1. In-Ga-Zn oxide (amorphous, 1:2:1 metal atomic ratio), H atom (neighbours Ga at 1.58 Å (which has 3 O); nearest O at 2.49 and 2.67 Å) at an O vacancy holding one H (charge -1; as H on metal; the missing O was bonded to 1 In and 2 Ga; nearest metals Ga at 1.9 Å, In at 2.5 Å, Ga at 2.7 Å, In at 3.0 Å and In at 3.6 Å): HSE06 on r2SCAN geometries (remark: such values missed their lab check, which had only other elements; a learned potential made the glass; metals trap two of the electrons, and in HSE06 such forms are almost never as stable as charge +1; includes a lasting rearrangement of the glass) ²H quadrupole coupling constant C_Q 0.069 MHz, quadrupolar asymmetry parameter η_Q 0.03
2. amorphous oxide of In and Zn in the atomic ratio 5:1, H atom (neighbours In at 1.84 Å (which has 4 O), In at 2.03 Å (5 O); nearest O at 2.88 and 2.94 Å) at an O vacancy holding one H (charge +1; as H on metal; the missing O was bonded to 4 In; nearest metals In at 2.0 Å, In at 2.2 Å, In at 2.8 Å, In at 3.0 Å and In at 3.6 Å): LAK on r2SCAN geometries (remark: such values missed their lab check, which had only other elements; a learned potential made the glass) ²H quadrupole coupling constant C_Q 0.051 MHz, quadrupolar asymmetry parameter η_Q 0.40
3. low-density amorphous InGaZnO4 (5.24 g/cm³), H atom (of a hydroxyl; nearest O at 0.977 and 1.99 Å; its O has Zn at 2.03 Å (which has 5 O), In at 2.14 Å (3 O)) at interstitial H (charge -1; as a hydroxyl; nearest metals Zn at 2.5 Å, Ga at 2.5 Å, In at 2.6 Å, In at 2.7 Å and Zn at 3.0 Å): r²SCAN (remark: such values missed their lab check, which had only other elements; a learned potential made the glass; metals trap two of the electrons, and in HSE06 such forms are almost never as stable as charge +1; includes a lasting rearrangement of the glass) ²H quadrupole coupling constant C_Q 0.259 MHz, quadrupolar asymmetry parameter η_Q 0.01
4. amorphous In-Ga-Zn oxide (In:Ga:Zn = 1:1:4), H atom (neighbours Zn at 1.68 Å (which has 3 O), In at 1.83 Å (4 O); nearest O at 2.25 and 2.56 Å) at interstitial H (charge -1; as H on metal; nearest metals Zn at 1.7 Å, In at 1.8 Å, Zn at 2.6 Å, Ga at 3.2 Å and Zn at 3.2 Å): r²SCAN (remark: such values missed their lab check, which had only other elements; a learned potential made the glass; usually not the lowest form at this charge) ²H quadrupole coupling constant C_Q -0.043 MHz, quadrupolar asymmetry parameter η_Q 0.82
5. amorphous In-Ga-Zn oxide (In:Ga:Zn = 1:1:2), H atom (neighbours In at 1.79 Å (which has 3 O), Zn at 1.91 Å (3 O); nearest O at 2.91 and 2.93 Å) at an O vacancy holding two H (charge 0; as two H on metals; the missing O was bonded to 1 In, 1 Ga and 2 Zn; nearest metals In at 1.9 Å, Zn at 2.4 Å, Zn at 2.4 Å, Ga at 2.7 Å and Zn at 3.4 Å): HSE06 on r2SCAN geometries (remark: such values missed their lab check, which had only other elements; a learned potential made the glass; includes a lasting rearrangement of the glass) ²H quadrupole coupling constant C_Q 0.052 MHz, quadrupolar asymmetry parameter η_Q 0.42
6. In-Ga-Zn oxide (amorphous, 2:1:2 metal atomic ratio), H atom (of a hydroxyl; nearest O at 0.985 and 1.74 Å; its O has In at 2.08 Å (which has 4 O), In at 2.15 Å (6 O)) at interstitial H (charge +1; as a hydroxyl; nearest metals Ga at 2.4 Å, In at 2.4 Å, In at 2.7 Å, Zn at 2.8 Å and Zn at 3.0 Å): HSE06 on r2SCAN geometries (remark: such values missed their lab check, which had only other elements; a learned potential made the glass) ²H quadrupole coupling constant C_Q 0.233 MHz, quadrupolar asymmetry parameter η_Q 0.07
7. amorphous oxide of In and Ga in the atomic ratio 1:2, H atom (neighbours Ga at 1.59 Å (which has 3 O); nearest O at 2.56 and 2.68 Å) at an O vacancy holding one H (charge +1; as H on metal; the missing O was bonded to 1 In and 2 Ga; nearest metals Ga at 1.9 Å, Ga at 2.0 Å, In at 2.3 Å, In at 3.3 Å and Ga at 3.5 Å): r²SCAN (remark: such values missed their lab check, which had only other elements; a learned potential made the glass) ²H quadrupole coupling constant C_Q 0.067 MHz, quadrupolar asymmetry parameter η_Q 0.11
8. amorphous In-Ga-Zn oxide (In:Ga:Zn = 2:1:1), H atom (of a hydroxyl; nearest O at 0.986 and 1.89 Å; its O has In at 2.17 Å (which has 5 O), In at 2.29 Å (6 O), In at 2.37 Å (6 O)) at interstitial H (charge +1; as a hydroxyl; nearest metals In at 2.5 Å, Ga at 2.7 Å, In at 2.7 Å, In at 2.8 Å and In at 3.1 Å): r²SCAN (remark: such values missed their lab check, which had only other elements; a learned potential made the glass) ²H quadrupole coupling constant C_Q 0.232 MHz, quadrupolar asymmetry parameter η_Q 0.06
9. amorphous In-Ga-Zn oxide (In:Ga:Zn = 4:1:1), H atom (neighbours Zn at 1.91 Å (which has 4 O), In at 2.10 Å (5 O), In at 2.10 Å (5 O); nearest O at 2.58 and 2.66 Å) at an O vacancy holding one H (charge +1; as H on metal; the missing O was bonded to 3 In and 1 Zn; nearest metals Zn at 1.9 Å, In at 2.1 Å, In at 2.2 Å, In at 2.4 Å and In at 3.6 Å): r²SCAN (remark: such values missed their lab check, which had only other elements; a learned potential made the glass) ²H quadrupole coupling constant C_Q -0.015 MHz, quadrupolar asymmetry parameter η_Q 0.53
10. In-Ga-Zn oxide (amorphous, 1:3:2 metal atomic ratio), H atom (neighbours Ga at 1.62 Å (which has 4 O); nearest O at 2.45 and 2.46 Å) at an O vacancy holding one H (charge +1; as H on metal; the missing O was bonded to 3 Ga and 1 Zn; nearest metals Ga at 1.8 Å, Ga at 2.2 Å, Ga at 2.3 Å, Zn at 2.3 Å and Ga at 2.9 Å): HSE06 on r2SCAN geometries (remark: such values missed their lab check, which had only other elements; a learned potential made the glass) ²H quadrupole coupling constant C_Q 0.062 MHz, quadrupolar asymmetry parameter η_Q 0.10
11. amorphous Ga-Zn oxide (Ga:Zn = 5:1), H atom (neighbours Ga at 1.54 Å (which has 3 O), Ga at 1.81 Å (5 O); nearest O at 2.41 and 2.50 Å) at interstitial H (charge -1; as H on metal; nearest metals Ga at 1.5 Å, Ga at 1.8 Å, Ga at 3.0 Å, Ga at 3.1 Å and Ga at 3.2 Å): r²SCAN (remark: such values missed their lab check, which had only other elements; a learned potential made the glass; usually not the lowest form at this charge) ²H quadrupole coupling constant C_Q 0.115 MHz, quadrupolar asymmetry parameter η_Q 0.08
12. In-Ga-Zn oxide (amorphous, 2:2:1 metal atomic ratio), H atom (of a hydroxyl; nearest O at 0.992 and 1.65 Å; its O has In at 2.17 Å (which has 5 O), In at 2.30 Å (6 O), In at 2.52 Å (6 O)) at interstitial H (charge -1; as a hydroxyl; nearest metals In at 2.6 Å, Ga at 2.7 Å, In at 2.8 Å, In at 2.9 Å and In at 2.9 Å): r²SCAN (remark: such values missed their lab check, which had only other elements; a learned potential made the glass; the structure isn't a minimum in HSE06; metals trap two of the electrons, and in HSE06 such forms are almost never as stable as charge +1; includes a lasting rearrangement of the glass) ²H quadrupole coupling constant C_Q 0.207 MHz, quadrupolar asymmetry parameter η_Q 0.04
13. In-Ga-Zn oxide (amorphous, 10:1:1 metal atomic ratio), H atom (neighbours In at 1.99 Å (which has 4 O), In at 2.21 Å (5 O), In at 2.36 Å (5 O); nearest O at 2.69 and 2.73 Å) at an O vacancy holding two H (charge +2; as one H on metal and a hydroxyl; the missing O was bonded to 4 In; nearest metals In at 2.1 Å, In at 2.2 Å, In at 2.3 Å, In at 2.3 Å and In at 3.4 Å): HSE06 on r2SCAN geometries (remark: such values missed their lab check, which had only other elements; a learned potential made the glass) ²H quadrupole coupling constant C_Q 0.023 MHz, quadrupolar asymmetry parameter η_Q 0.75
14. amorphous In-Zn oxide (In:Zn = 1:1), H atom (neighbours In at 1.95 Å (which has 4 O), In at 1.96 Å (5 O); nearest O at 2.40 and 2.50 Å) at interstitial H (charge -1; as H on metal; nearest metals In at 2.0 Å, In at 2.0 Å, Zn at 2.8 Å, In at 2.9 Å and In at 3.8 Å): LAK on r2SCAN geometries (remark: such values missed their lab check, which had only other elements; a learned potential made the glass; usually not the lowest form at this charge; the sign means little, as η is near 1) ²H quadrupole coupling constant C_Q -0.031 MHz, quadrupolar asymmetry parameter η_Q 0.94
15. amorphous In2O3, H atom (neighbours In at 1.88 Å (which has 4 O), In at 2.10 Å (5 O); nearest O at 2.70 and 2.72 Å) at an O vacancy holding two H (charge +2; as one H on metal and a hydroxyl; the missing O was bonded to 4 In; nearest metals In at 2.1 Å, In at 2.5 Å, In at 2.8 Å, In at 2.9 Å and In at 3.5 Å): LAK on r2SCAN geometries (remark: such values missed their lab check, which had only other elements; a learned potential made the glass) ²H quadrupole coupling constant C_Q 0.035 MHz, quadrupolar asymmetry parameter η_Q 0.72
16. amorphous In-Ga oxide (In:Ga = 3:1), H atom (neighbours In at 1.69 Å (which has 4 O); nearest O at 2.28 and 2.39 Å) at interstitial H (charge -1; as H on metal; nearest metals In at 1.7 Å, Ga at 2.3 Å, In at 3.0 Å, Ga at 3.2 Å and Ga at 3.2 Å): r²SCAN (remark: such values missed their lab check, which had only other elements; a learned potential made the glass; the structure isn't a minimum in HSE06; usually not the lowest form at this charge; includes a lasting rearrangement of the glass) ²H quadrupole coupling constant C_Q 0.077 MHz, quadrupolar asymmetry parameter η_Q 0.11
17. amorphous oxide of In and Ga in the atomic ratio 2:1, H atom (of a hydroxyl; nearest O at 0.973 and 2.25 Å; its O has Ga at 1.91 Å (which has 5 O), In at 2.32 Å (6 O)) at interstitial H (charge +1; as a hydroxyl; nearest metals Ga at 2.4 Å, In at 2.7 Å, Ga at 2.8 Å, Ga at 3.0 Å and In at 3.2 Å): LAK on r2SCAN geometries (remark: such values missed their lab check, which had only other elements; a learned potential made the glass) ²H quadrupole coupling constant C_Q 0.274 MHz, quadrupolar asymmetry parameter η_Q 0.09
18. amorphous oxide of In and Ga in the atomic ratio 1:1, H atom (neighbours Ga at 1.60 Å (which has 3 O), In at 1.94 Å (4 O); nearest O at 2.58 and 2.74 Å) at an O vacancy holding one H (charge +1; as H on metal; the missing O was bonded to 2 In and 1 Ga; nearest metals Ga at 1.7 Å, In at 2.1 Å, In at 2.8 Å, Ga at 3.1 Å and Ga at 3.2 Å): HSE06 on r2SCAN geometries (remark: such values missed their lab check, which had only other elements; a learned potential made the glass) ²H quadrupole coupling constant C_Q 0.084 MHz, quadrupolar asymmetry parameter η_Q 0.22
19. In-Ga-Zn oxide (amorphous, 1:4:1 metal atomic ratio), H atom (neighbours Ga at 1.60 Å (which has 4 O), Ga at 2.09 Å (4 O); nearest O at 2.40 and 2.50 Å) at an O vacancy holding one H (charge +1; as H on metal; the missing O was bonded to 3 Ga; nearest metals Ga at 1.8 Å, Ga at 2.0 Å, Ga at 2.2 Å, Ga at 3.1 Å and Zn at 3.1 Å): LAK on r2SCAN geometries (remark: such values missed their lab check, which had only other elements; a learned potential made the glass) ²H quadrupole coupling constant C_Q 0.082 MHz, quadrupolar asymmetry parameter η_Q 0.11
20. amorphous oxide of Ga and Zn in the atomic ratio 1:2, H atom (neighbours Ga at 1.68 Å (which has 3 O), Zn at 1.71 Å (3 O); nearest O at 2.71 and 2.84 Å) at an O vacancy holding one H (charge -1; as H on metal; the missing O was bonded to 2 Ga and 1 Zn; nearest metals Zn at 1.6 Å, Ga at 1.8 Å, Zn at 3.0 Å, Ga at 3.2 Å and Zn at 3.3 Å): LAK on r2SCAN geometries (remark: such values missed their lab check, which had only other elements; a learned potential made the glass; metals trap two of the electrons, and in HSE06 such forms are almost never as stable as charge +1) ²H quadrupole coupling constant C_Q 0.083 MHz, quadrupolar asymmetry parameter η_Q 0.13
21. amorphous In-Ga-Zn oxide (In:Ga:Zn = 3:1:1), H atom (neighbours In at 1.91 Å (which has 4 O), In at 1.92 Å (5 O); nearest O at 2.32 and 2.56 Å) at interstitial H (charge -1; as H on metal; nearest metals In at 1.9 Å, In at 1.9 Å, Ga at 2.7 Å, Zn at 3.0 Å and Zn at 3.0 Å): r²SCAN (remark: such values missed their lab check, which had only other elements; a learned potential made the glass; usually not the lowest form at this charge; includes a lasting rearrangement of the glass) ²H quadrupole coupling constant C_Q 0.035 MHz, quadrupolar asymmetry parameter η_Q 0.81
22. In-Ga-Zn oxide (amorphous, 2:1:3 metal atomic ratio), H atom (of a hydroxyl; nearest O at 1.014 and 1.52 Å; its O has Zn at 1.98 Å (which has 4 O), In at 2.16 Å (5 O), Zn at 2.33 Å (4 O)) at an O vacancy holding two H (charge +2; as one H on metal and a hydroxyl; the missing O was bonded to 1 In and 2 Zn; nearest metals Zn at 1.9 Å, In at 2.2 Å, Zn at 2.4 Å, In at 3.1 Å and Zn at 3.6 Å): r²SCAN (remark: such values missed their lab check, which had only other elements; a learned potential made the glass) ²H quadrupole coupling constant C_Q 0.155 MHz, quadrupolar asymmetry parameter η_Q 0.08
23. In-Ga-Zn oxide (amorphous, 1:3:6 metal atomic ratio), H atom (of a hydroxyl; nearest O at 0.976 and 2.18 Å; its O has Zn at 2.02 Å (which has 5 O), Zn at 2.08 Å (4 O), In at 2.41 Å (3 O)) at interstitial H (charge -1; as a hydroxyl; nearest metals Zn at 2.4 Å, Zn at 2.4 Å, In at 2.6 Å, Zn at 2.7 Å and Zn at 2.7 Å): HSE06 on r2SCAN geometries (remark: such values missed their lab check, which had only other elements; a learned potential made the glass; metals trap two of the electrons, and in HSE06 such forms are almost never as stable as charge +1) ²H quadrupole coupling constant C_Q 0.269 MHz, quadrupolar asymmetry parameter η_Q 0.03
24. amorphous oxide of In and Zn in the atomic ratio 1:2, H atom (neighbours Zn at 1.65 Å (which has 3 O), In at 1.86 Å (4 O); nearest O at 2.59 and 2.60 Å) at interstitial H (charge -1; as H on metal; nearest metals Zn at 1.6 Å, In at 1.9 Å, Zn at 2.7 Å, Zn at 2.8 Å and Zn at 2.8 Å): r²SCAN (remark: such values missed their lab check, which had only other elements; a learned potential made the glass; the structure isn't a minimum in HSE06; usually not the lowest form at this charge) ²H quadrupole coupling constant C_Q 0.054 MHz, quadrupolar asymmetry parameter η_Q 0.64